DFT results

an O vacancy near the interface of amorphous HfO2 on amorphous InGaZn4O7, 2.7 Å into the amorphous InGaZn4O7 from interface 1 by HSE (remark: one site in one model; one charge is only metastable; the glass itself may hold the carrier; includes a wider rearrangement of the stack; a lower structure may be missing; this method missed its lab check) => trap energy E_T − E_V for the +2/0 transition, with respect to the a-InGaZn4O7 valence band 2.89 eV
amorphous SiO2 with 4.1 OH per nm², reaction [CHO2]* + Hf(NMe2)4 → NMe2* + [CHO2]Hf(NMe2)3 (Hf(NMe2)4 = tetrakis(dimethylamido)hafnium) at a full inhibitor layer of HCOOH (bound by HCOOH + OH* → CHO2* + H2O; 4.1 per nm²), less one molecule per cell,, 1.45 nm² cell by optB88-vdW//r2SCAN+rVV10 (remark: not checked against measurements; a higher saddle may lie on the way; one patch of a glass that a learned potential made; the slab has a lower form) => energy of the transition state with respect to the separated reactants -0.36 eV, activation barrier from the adsorbed state 0.87 eV
AlN, Sb replacing Al, charge state +2, free-carrier scattering neglected, defect concentration 1 × 10²⁰ cm⁻³, T = 300 K, RTA by PBEsol (partly with r2SCAN force constants) + T-matrix and Boltzmann transport (remark: the same calculation in r2SCAN missed its lab check on dopants that give free carriers; the defect's scattering is probably a little low) => phonon frequency at 50% cumulative lattice thermal conductivity 5.9 THz, MFP at the 50% point of the phonon thermal conductivity accumulation function 71 nm
HfO2/nitrided SiO2 on Si(001), O atom (bonded to 2 Si at 1.61 to 1.69 Å with an angle of 133°; 1.6 Å from the defect's centre; at the Si/SiO2 interface at the channel's upper face) at a Si dangling bond (backed by two Si and one O) (charge +1; 0.9 Å into the Si from the Si/SiO2 interface at the channel's upper face) in a stack by HSE06 ΔSCF (remark: atoms' shifts narrowly missed their lab check; one small model of the interface) => O 1s XPS chemical shift from the mean line inside the amorphous SiO2 on the top face of the channel in the defect-free stack -0.10 eV